Computed values

Formula  Symmetry  System  Method  Result
rhombohedral FeIr₄  #166  -  PBEsol  density of states within about 0.2 eV of the Fermi energy 1.010 states/eV per atom; electron spin polarization in an energy window around EF -3.60 %; isotropic shear modulus μ (Hill approximation) 206.5 GPa; Young's modulus E in the Hill approximation 513.3 GPa; C11 656.7 GPa; C12 197.3 GPa
tetragonal BaPt₃P  #99  using the SrPt₃P cell parameters  OFR2  density of states within about 0.2 eV of the Fermi energy 0.582 states/eV per atom
trigonal ZrHf₂SSe₅  #156  using the ZrPt₂SSe₅ cell parameters  LDA  density of states within about 0.2 eV of the Fermi energy 0.144 states/eV per atom
Ti4CoAg  P4/mmm  -  PBEsol+SOC  density of states within about 0.2 eV of the Fermi energy 0.668 states/eV per atom; largest single-site spin moment (m_max) 0.517 μ_B; largest orbital moment magnitude on any atom 0.019 μ_B